DFT results

Crystal, Symmetry, Functional, Absorption cross section per unit volume of a small sphere in water from 400 to 700 nm [μm²/μm³], Absorption cross section per unit volume of a small sphere in water from 700 to 1350 nm [μm²/μm³]
barium iron germanide (BaFe3Ge2), P63/mmc, DFT-r2SCAN, 22, 7.4
La-Ru-Ag-Zn compound La2RuAgZn, P21/m, DFT-r2SCAN, 15, 5.0